Task: estimate the TASK result for a near-interface V_Ge at SiO2/relaxed Si0.25Ge0.75(001) (9.0 Å into the Si0.25Ge0.75 from interface 2, at a site bonded to 3 Ge + 1 Si) (remark: one site in one model; a nearby site is lower; a lower state of another sort isn't counted; the same calculation in HSE06 missed its lab check).
Answer: transition level above valence band of Si0.25Ge0.75 (0/-1) 0.05 eV